Calculated properties

[r²SCAN+rVV10] vacuum-separated Hf0.5Zr0.5O2 (111) slab containing 5 cation planes and constructed from the non-centrosymmetric orthorhombic structure (space group Pca2_1), polar c axis, alternating Hf/Zr planes, 2 × (F⁻ added to the positive face, O → F on the negative face) per 45 Å² surface cell (remark: the same calculation in HSE06 missed its lab check; it may have no barrier to the lower form; only metastable; the k-mesh can miss a band edge): bulk-referenced ionization potential of the positively polarized surface = 6.72 eV, ionization energy from the bulk VBM at the negative polar surface = 6.59 eV